Formula  Case  Theory  Mean bond length from Ge to the ligand's phenolic O [Å]  ⟨r(Ge–OH2)⟩ [Å]  Number of hydrogen bonds accepted from the solute by outer-shell water molecules  Number of hydrogen bonds accepted from outer-sphere water molecules
[Ge(C6H4O2)2(H2O)2](aq)  octahedral, singlet, ligand bound by 4 phenolic O; ligand, in any protonation state: catecholate  B3LYP-D4/C-PCM with 12 explicit outer waters  1.881  1.978  4  4